Computed values

## ThZr3N4I4 (space group I4mm)
SevenNet-l3i5+D3(BJ) (machine-learned potential) results
remark: doubtful: the cell and its end members may not have kept one structure
mixing enthalpy with respect to P4/nmm ThNI and P4/nmm ZrNI: -2.217 meV atom⁻¹

## Th3ZrN4I4 (space group I4mm)
SevenNet-l3i5+D3(BJ) (machine-learned potential) results
remark: doubtful: the cell and its end members may not have kept one structure
mixing enthalpy with respect to P4/nmm ThNI and P4/nmm ZrNI: -5.506 meV atom⁻¹